Calculations on ScTi4In5 (P4/mmm) with r²SCAN+D3(BJ) yield a mean atomic volume of 19.2 Å3/atom.